Computed values

GGA-PBEsol predicts that the (010) face of Ca₂AlBiO₆ (calcium aluminum bismuth oxide) in P2₁/c (t_film = 8.4 Å) has a surface formation energy of 1.29 J/m2. GGA-PBEsol predicts that the La-Y-Ga compound LaY₂Ga₆ in R-3m has a density of states within about 0.4 eV of the Fermi energy of 0.479 states/eV per atom, a Hill shear modulus of 57.84 GPa, an isotropic Young's modulus in the Voigt–Reuss–Hill (VRH) scheme of 139.5 GPa, a highest zone-center phonon frequency of the computed cell of 275.5 cm⁻¹, a LaGa₂–YGa₂ mixing energy (P6/mmm endmembers as reference) of 9.530 meV/atom and a Poisson's ratio (Voigt–Reuss–Hill average) of 0.206. r2SCAN meta-GGA predicts that the (010) face of Ba₂SrTaO₆ (barium strontium tantalum oxide) in C2/m (t_film = 6.0 Å) has a WF of 4.68 eV. LDA (VWN) predicts that a (100) film of Y3Sc7 (about 8 Å thick ({110} on the underlying cubic axes), with Hf for the outermost Sc) has a density of states within about 0.2 eV of the Fermi energy of 1.729 states/eV per atom. HSE06 hybrid DFT predicts that Ge₂Si₁₃As in P1 (long dopant–dopant distance) (remark: doubtful: it includes the strain energy of another functional's geometry) has an energy of the pair relative to the two isolated defects of 0.022 eV. vdW-DF2 gives neutral Ge(Sb) in Sr₅Ge₂Sb in Fmmm (32-atom simulation cell, with respect to the elemental phases) (remark: doubtful: it includes the strain energy of another functional's geometry) a ΔE_f of 1.09 eV. r2SCAN meta-GGA predicts that In(Ga) in L21 NbCo₂Ga (sublattice concentration 1/8) has a density of states within about 0.4 eV of the Fermi energy of 0.265 states/eV per atom, a spin polarisation in the vicinity of the Fermi level of 70.17 %, a total spin moment per cell of 16 Bohr magnetons and a maximum local spin moment of 1.176 Bohr magnetons. HISS predicts that a 2D slab of InGeS₃ has an E_vac − E_CBM of 4.42 eV.